DFT results

With PET-OMat-S (machine-learned potential), we obtain for Ti3NbCu2 (space group P4/mmm) an E_form of -0.03 eV atom⁻¹. With HSE06+D3(BJ), we obtain for monoclinic C9H3F2NO2S (space group C2/c) a calculated smallest direct gap of 3.795 eV. Calculations on orthorhombic CN2OSe2 (space group P212121) with r2SCAN+D3(BJ) yield a threshold energy for strong absorption (10 per micrometer) of 1.883 eV, a R(589 nm) of 31.22 %, a refractive index at 589 nm of 3.046, a 589 nm extinction coefficient of 1.160, a refractive index at 193 nm of 1.492 and a 193 nm extinction coefficient of 0.631. With rSCAN, we obtain for tetragonal magnesium hafnate (MgHfO3) (space group P4mm) a calculated smallest direct gap of 2.964 eV. Calculations on tetragonal TiMnRu2 intermetallic (space group P4/mmm) with r2SCAN yield an E_form of -0.50 eV atom⁻¹. Calculations on orthorhombic Ag2SiSeTe2 (space group Cmc21) (+0.8% biaxial strain in the (100) plane) with HSE06 yield a calculated electronic band gap of 0.99 eV. With HSE06, we obtain for triclinic PSnF7 (space group P-1) a calculated electronic band gap of 6.30 eV. Calculations on rhombohedral SrMg2Sb2O8 (space group R-3) (+2.25% biaxial strain in the (0001) plane, other dimensions held) with HSE06 yield an electron effective mass m* of 0.39 m_e. Calculations on trigonal calcium scandium silver germanide CaScAg2Ge2 (space group P-3m1) with r2SCAN-L (remark: doubtful: it includes the strain energy of another functional's geometry) yield an E_form of -0.44 eV atom⁻¹. Calculations on Ca3As2 (space group P63/mmc) with PET-OMat-S+D3(BJ) (machine-learned potential) yield a Hill shear modulus of 16.28 GPa, a polycrystalline Young's modulus (Hill) of 42.68 GPa, a c11 of 63.19 GPa, a c12 of 36.71 GPa, a c13 of 21.37 GPa and a c33 of 56.93 GPa. With r2SCAN, we obtain for tetragonal NbIrCuAl intermetallic (space group P42/mmc) a R(589 nm) of 50.26 %, a refractive index at 589 nm of 3.612, a 589 nm extinction coefficient of 2.789, a refractive index at 193 nm of 1.834 and a 193 nm extinction coefficient of 2.582. Calculations on hexagonal Pd3Co intermetallic (space group P63/mmc) (+1.5% biaxial strain in the (0001) plane) with PBEsol yield a lattice constant a of 5.463 Å, a lattice constant c of 4.323 Å, a theoretical density of 11.24 g/cc, a nearest-neighbor distance averaged over all atoms of 2.656 Å, a smallest first-neighbour distance of palladium of 2.656 Å and a longest Pd–X distance (X = first-shell neighbor) of 2.790 Å.